- 2H-phase MoSe₂ (P63/mmc) with 6.25% substitution of F for Se (dopant density 2.0×10²¹ cm⁻³), bulk van der Waals crystal, ordered neutral dopants, lattice fixed at undoped-host r2SCAN+rVV10 values, m (Cs) site, without spin-orbit coupling: LAK on r²SCAN+rVV10 geometries (remark: not checked against measurements; another form is close in energy, and other methods may prefer it; other states lie between the host-like edges) calculated gap between the doped cell's filled and empty bands (at the sampled k-points) 0.597 eV